Q: What does GGA-PBEsol give for Li on Ag's site in Ag (Fm-3m) (remark: this method missed its lab check)?
A: The hydrostatic strain-induced shift in formation energy at ΔV/V = -1.5% is -26 meV, the hydrostatic strain-induced shift in formation energy at ΔV/V = +1.5% is 21 meV, the E$_f$(ε) − E$_f$(0) for biaxial strain ε = -2% in the (111) plane is -50 meV, the E$_f$(ε) − E$_f$(0) for biaxial strain ε = +2% in the (111) plane is 26 meV, the change in defect formation energy at -1% strain under uniaxial stress along [100] is -3 meV and the change in defect formation energy at +1% strain under uniaxial stress along [100] is 2 meV.

Task: estimate the GGA-PBEsol result for a 2-atom Au cluster on Ir(111) (unreacted with the surface) (remark: the same calculation in r2SCAN+rVV10 missed its lab check).
Answer: energy of the heaped or upright form less the flat-lying form 1.48 eV

Q: What does binary-encounter-Bethe (BEB) theory on Hartree-Fock orbitals with an ωB97M-V threshold give for gaseous SF3Br (name: bromotrifluorosulfur) (remark: not checked against measurements)?
A: The total ionisation cross section σ$_{ion}$ for 12 eV electrons is 0.0505 Å², the total ionisation cross section σ$_{ion}$ for 15 eV electrons is 0.721 Å², the total ionisation cross section σ$_{ion}$ for 20 eV electrons is 2.09 Å², the total ionisation cross section σ$_{ion}$ for 30 eV electrons is 4.77 Å², the total ionisation cross section σ$_{ion}$ for 50 eV electrons is 7.56 Å² and the total ionisation cross section σ$_{ion}$ for 70 eV electrons is 8.56 Å².

Q: What does B2GP-PLYP-D3(BJ)//ωB97X-D3(BJ) give for the gas-phase ion-pair formation e⁻ + SbH2(OEt) → SbH2⁻ + OEt⁺ (rearranged) + e⁻ (remark: not checked against measurements)?
A: The thermochemical threshold at 0 K is 7.80 eV.

Task: estimate the rev-vdW-DF2 result for the band of the O-H stretch of OH bonded to Si (2 modes per cell) at the reacting site before the step O-H* + SiMe3Cl → O-SiMe3* + HCl on amorphous SiO2 with 4.1 OH per nm² (1.5 nm² cell) (remark: such values missed their lab check in r2SCAN+rVV10; one small patch, and a learned potential made the glass).
Answer: harmonic band position averaged over modes with intensities as weights 3718 cm-1

Q: What does HSE06 on r²SCAN geometries give for an O atom (bonded to 4 Zn; 3.16 Å from the defect) at an O vacancy holding one H (charge -1; as H on metal; the missing O was bonded to 1 Ga and 3 Zn; nearest metals Ga at 1.8 Å, Zn at 1.9 Å, Zn at 2.2 Å, Zn at 2.6 Å and Zn at 3.3 Å) in amorphous In-Ga-Zn oxide (In:Ga:Zn = 1:3:6) (remark: such values missed their lab check; a learned potential made the glass; metals trap two of the electrons, and in HSE06 such forms are almost never as stable as charge +1; the sign means little, as η is near 1)?
A: The ¹⁷O quadrupole coupling constant (C_Q) is 2.20 MHz.

Task: estimate the r²SCAN result for an O atom (bonded to 1 In and 2 Ga; 3.45 Å from the defect) at interstitial H (charge +1; as a hydroxyl; nearest metals Zn at 2.6 Å, In at 2.6 Å, In at 2.7 Å, Ga at 3.4 Å and Ga at 3.4 Å) in amorphous InGaZnO$_4$ quenched at 270 K/ps (remark: not checked against measurements; a learned potential made the glass; without the cell's charged background, about 0.2 eV higher per unit of positive charge; with the core hole its sign may differ).
Answer: initial-state O 1s binding energy relative to the average for oxygen in the defect-free film 0.43 eV and initial-state O 1s core-level binding energy shift relative to the same atom in the defect-free structure 0.04 eV

Task: estimate the RPBE ΔSCF on r²SCAN+rVV10 geometries result for an O atom (bonded to C, and to Mo of the surface) of intact adsorbed CoCp(CO)2 on Mo(110)-(2×1)-O (θ = 1/2, 3-fold hollow sites) (adsorption density 0.89 nm⁻²) (remark: not checked against measurements).
Answer: core-level O 1s binding-energy shift (relative to O bonded to C in gaseous CoCp(CO)2, after adding the adsorbate-free surface's work function) -2.68 eV

Q: What does optB88-vdW//PBE0-D3(BJ) give for the gas-phase reaction Al(CH3CH(CH3)O)I2 → AlI2 + CH3CH(CH3)O (remark: not checked against measurements)?
A: The ΔH_298K of reaction is 432.0 kJ mol⁻¹.

Q: What does r²SCAN+rVV10 give for an inhibitor layer of pyridine (bound by pyridine → pyridine*) on hydroxylated monoclinic ZrO2(-111), with 4.5 bridging OH per nm² (1.33 nm² cell, 0.8 molecules per nm²) (remark: this layer may not form)?
A: The highest occupied level of the slab relative to vacuum is -5.80 eV and the conduction band minimum of the slab relative to vacuum is -1.92 eV.

Task: estimate the HSE06 on r²SCAN geometries result for tungsten-doped R3m InGaZnO$_4$ with a dopant concentration of 1.4×10²¹ cm⁻³ (11.1% of the gallium sites) (Ga and Zn on separate crystal planes, periodically arranged neutral dopants, cell fixed to the undoped r2SCAN one, site point group m, spin-orbit interaction omitted) (remark: not checked against measurements; another form is close in energy, and other methods may prefer it).
Answer: computed mean energy of the majority-spin W d level in the gap (above the valence band edge) 2.63 eV, computed bottom of the majority-spin W d level in the gap (above the valence band edge) 2.61 eV, computed top of the majority-spin W d level in the gap (above the valence band edge) 2.66 eV, filling of the majority-spin W d level in the gap 100 % and share on W of the majority-spin W d level in the gap 72 %

Task: estimate the HSE result for oxygen vacancy in amorphous In–Ga–Zn–O (In:Ga:Zn = 3:1:2) (168-atom model no. 1, E$_F$ = E$_{CBM}$, chemical potential from ½O$_2$) (remark: a learned potential made the glass; not checked against measurements; corrected for the glass's own relaxation).
Answer: sum of the lowest formation energy and the long-range migration barrier, charge +2 2.46 eV

Task: estimate the CCSD(T) with measured sublimation enthalpies and rev-vdW-DF2's formation energy of the solid result for the reaction 3 Rh(C2H4)2Cp(g) + 4/3 Si3H8(g) → Rh3Si4(s) + 3 CpH(g) + 6 C2H4(g) + 23/6 H2(g).
Answer: reaction enthalpy at 298 K -5.76 eV

Q: What does r²SCAN ΔSCF give for C on Si's site next to interstitial H in 4H-SiC (P63mc) (4H polytype, charge -1, on the Si site with 4 C at 1.88 to 1.89 Å, atom: C with 1 H at 1.11 Å and 3 C at 1.62 to 1.63 Å, part of the defect) (remark: such values missed their lab check)?
A: The initial-state contribution to the C 1s core-level shift relative to the average over C sites in the perfect crystal is 1.14 eV and the final-state contribution to the C 1s core-level shift relative to the average over C sites in the perfect crystal is 0.00 eV.

Q: What does r²SCAN give for a Zn atom (with a share of the trapped electrons; neighbours O at 1.95, 1.97 and 1.99 Å; nearest metal Zn at 2.63 Å; 2.49 Å from the defect) at interstitial H (charge -1; as a hydroxyl; nearest metals Zn at 2.4 Å, Zn at 2.5 Å, Zn at 2.5 Å, Zn at 2.6 Å and Zn at 2.7 Å) in In-Zn-O in the amorphous phase (In:Zn at. ratio 1:5) (remark: not checked against measurements; a learned potential made the glass; metals trap two of the electrons, and in HSE06 such forms are almost never as stable as charge +1; includes a lasting rearrangement of the glass; without the cell's charged background, about 0.2 eV higher per unit of positive charge; with the core hole its sign may differ)?
A: The initial-state Zn 1s binding energy relative to the average for zinc in the defect-free film is 0.88 eV and the initial-state Zn 1s core-level binding energy shift relative to the same atom in the defect-free structure is 1.19 eV.

Q: What does RPBE//rev-vdW-DF2 give for the reaction Al(C2H5)2* + TaCl5* → Al(C2H5)2Cl* + TaCl4* on Al-terminated Al3Ta(110) (remark: this method puts whole depositions too far uphill; the program warned about an electronic state)?
A: The energy of reaction with all species adsorbed separately is -1.19 eV.

Task: estimate the PBEsol at r²SCAN's lattice result for the (Be$_{\mathrm{Ga}}$–O$_{\mathrm{N}}$) defect complex in wurtzite gallium mononitride (charge 0, C3v symmetry, local vibrational mode: the 3rd highest of 4, 2-fold degenerate, in a phonon gap) (remark: its lab check passed, but had no case like this).
Answer: harmonic vibrational frequency 443 cm-1

Q: What does optB88-vdW//rev-vdW-DF2 give for *Ru(OH) → *Ru + *OH on Ru(10-11) (remark: this method puts whole depositions too far uphill)?
A: The energy of reaction with all species adsorbed separately is 0.19 eV.

Q: What does r²SCAN-D4//ωB97X-D3(BJ) give for the gas-phase bond fission of MnO$_3$Cl yielding MnO$_2$Cl + O (remark: not checked against measurements; the double hybrid and the other functionals disagree; a ground state's spin is unsure)?
A: The bond dissociation energy at 0 K is 3.84 eV.

Task: estimate the r²SCAN+rVV10 result for a short-circuited NbN(111)/Al$_{0.67}$Sc$_{0.33}$N(0001)/NbN(111) capacitor with a wurtzite film and Nb-terminated electrodes (8 cation monolayers, alloy ordered with zigzag chains of the minor cation, misfit taken up by straining the rocksalt NbN, atomically abrupt interfaces, no domain walls, numbering starts at the interface with negative polarization charge) (remark: not checked against measurements; the electrode is strained by up to 5.0%).
Answer: out-of-plane component of the cation–anion relative polar displacement for cation layer 1 0.48 Å, out-of-plane component of the cation–anion relative polar displacement for cation layer 2 0.48 Å, out-of-plane component of the cation–anion relative polar displacement for cation layer 3 0.48 Å, out-of-plane component of the cation–anion relative polar displacement for cation layer 4 0.48 Å, out-of-plane component of the cation–anion relative polar displacement for cation layer 5 0.48 Å and out-of-plane component of the cation–anion relative polar displacement for cation layer 6 0.48 Å

Q: What does transition-state theory on r²SCAN+rVV10 give for the reaction Mo(cht)(CO)3 → C10H7MoO3* + H* (by C-H scission; Mo(cht)(CO)3 = tricarbonyl(cycloheptatriene)molybdenum) on clean (110) surface of tungsten (at a gas pressure of 10 Pa, in a 1.13 nm² simulation cell) (remark: this method missed its lab check on sticking probabilities)?
A: The log10(k$_{rev}$/s⁻¹) at 250 °C is 2.3 and the lg of the reactive collision probability at the surface at 250 °C is 0.0.

Q: What does binary-encounter-Bethe (BEB) theory on Hartree-Fock orbitals with an ωB97M-V threshold give for gaseous In(OMe)2 (name: dimethoxoindium) (remark: not checked against measurements)?
A: The electron-impact ionization rate constant (Maxwellian EEDF, T$_e$ = 2 eV) is 3.2e-16 m³/s, the electron-impact ionization rate constant (Maxwellian EEDF, T$_e$ = 3 eV) is 2.4e-15 m³/s, the electron-impact ionization rate constant (Maxwellian EEDF, T$_e$ = 5 eV) is 1.5e-14 m³/s and the electron-impact ionization rate constant (Maxwellian EEDF, T$_e$ = 10 eV) is 7.9e-14 m³/s.

Q: What does r²SCAN+rVV10 give for monoclinic P21/c HfO$_2$ doped with 12.5% Sn on the cation sites (stress-free, Hf$_{28}$Sn$_4$O$_{64}$ SQS supercell, one configuration)?
A: The ECN of Sn is 6.5, the mean bond length of tin atoms is 2.111 Å, the ECN of Hf is 6.7, the mean bond length of hafnium atoms is 2.125 Å, the ECN of O is 3.4 and the mean bond length of oxygen atoms is 2.125 Å.

Task: estimate the r²SCAN+rVV10 result for the reaction Ge2H6(g) → GeH3* + GeH3* (dissociative adsorption) at two bonded surface atoms (bare Ge and bare Ge) on otherwise H-terminated Ge(110) (slab model with a 1.36 nm² lateral cell) (remark: this method missed its lab check on barriers; other bonds change too; the product isn't quite the equation's).
Answer: reverse reaction barrier 0.84 eV

Q: What does scalar-relativistic CCSD(T) give for a neutral Zn atom interacting with a neutral Ba atom in vacuum (state: lowest found, energy reference: free atoms) (remark: not checked against measurements)?
A: The interaction energy at a separation of 0.45 Å is 3288.2 eV, the interaction energy at a separation of 0.5 Å is 2363.3 eV, the interaction energy at a separation of 0.6 Å is 1319.8 eV, the interaction energy at a separation of 0.7 Å is 780.8 eV, the interaction energy at a separation of 0.8 Å is 469.6 eV and the interaction energy at a separation of 0.9 Å is 284.8 eV.

Q: What does ωB97M-V without VV10//ωB97X-D3(BJ) give for gaseous Hf(NEtMe)4 (name: tetrakis(ethylmethylamido)hafnium (TEMAH)) (remark: not checked against measurements)?
A: The static electronic polarizability (α$_{xx}$ + α$_{yy}$ + α$_{zz}$)/3 is 34.1 Å^3.

Task: estimate the r²SCAN result for an O atom (bonded to 1 In, 1 Ga and 1 Zn; 2.75 Å from the defect) at interstitial H (charge -1; as H on metal; nearest metals Zn at 1.6 Å, Ga at 1.8 Å, In at 3.1 Å, Ga at 3.2 Å and Ga at 3.2 Å) in amorphous In-Ga-Zn oxide (In:Ga:Zn = 1:2:1) (remark: such values missed their lab check; a learned potential made the glass; usually not the lowest form at this charge).
Answer: ¹⁷O quadrupole coupling constant (C_Q) -4.28 MHz and EFG asymmetry parameter η 0.89

Task: estimate the r²SCAN+rVV10 result for the etch step (*Ge)(*Si)SiCl2 + Cl2(g) → (*Si)SiCl3 + *GeCl (Cl2 breaking the Si-Ge back bond; once the site has reacted with 1 Cl2; Ge in place of one of the site's Si neighbours) on silicon (100)-(2×1) with a single chlorine on each dimer atom (periodic surface cell, 1.18 nm² in area) (remark: includes the strain of a crowded layer).
Answer: Si-Cl separation at the saddle point (bond formed in the reaction) 4.51 Å, Ge-Cl separation at the saddle point (bond formed in the reaction) 3.05 Å, Cl-Cl interatomic distance at the saddle point, a bond the reaction breaks 2.05 Å, silicon-germanium distance in the transition-state geometry, for the bond that breaks 2.60 Å and lower bound on the imaginary frequency of the transition state 51 cm-1

Task: estimate the r²SCAN result for 3C-SiC:Te (F-43m, 0.926% of Si sites, [Te] = 4.5×10²⁰ cm⁻³) (periodic dopants in the neutral charge state, lattice vectors of the r2SCAN-relaxed undoped host, spin-orbit effects omitted) (remark: the same calculation in HSE06 missed its lab check).
Answer: rigid-band conductivity effective mass of the pure host at the same free-electron density 0.350 m0 and unscreened Drude plasma frequency of the pure host with equivalent rigid-band electron doping 1.88 eV

Task: estimate the r²SCAN-D4//PBE0-D3(BJ) result for the gas-phase reaction BF3(CO) → BF3 + CO (remark: this method missed its lab check; a ligand is only loosely held).
Answer: BDE_298 8.1 kJ mol⁻¹

Q: What does r²SCAN+rVV10 give for an M-phase (P21/c) HfO$_2$ (010) film with 6 layers of metal ions and vacuum on both sides (2 added O (peroxo) per side per 26 Å² cell) (remark: not checked against measurements; the k-mesh can miss a band edge)?
A: The electron affinity measured from the bulk E$_C$ to the mean of the two surface vacuum levels is 3.60 eV.

Q: What does r²SCAN+rVV10 on rescaled r²SCAN geometries give for a neutral V$_{\mathrm{Ta}}$ center in Ta$_2$AlC (P6$_3$/mmc) (reference state for the removed atom: pure Ta) (remark: not checked against measurements)?
A: The defect formation enthalpy ΔH$_f$ is 3.43 eV.